Crystal; Space group; System; Functional; Result
orthorhombic Hf2Ti2Hg2AlGa; Pmm2; -; SevenNet-0 (machine-learned potential); bulk modulus 105 GPa
tetragonal Pb4HgS4Te; I4/m; -; HSE06; DOS near E_F (about ±0.2 eV) 0.064 states/eV per atom
Ag3Al5; Cm; +2% biaxial strain in the (001) plane, other dimensions held; r²SCAN; "mean NN distance 2.778 angstrom; shortest bond length from Ag to its first coordination sphere 2.745 angstrom; maximum first-shell bond length around silver 2.985 angstrom"
monoclinic FePt3Ni8; P2/m; -; SevenNet-l3i5 (machine-learned potential); softest optical mode frequency at q = 0 (negative if unstable) 71.85 cm⁻¹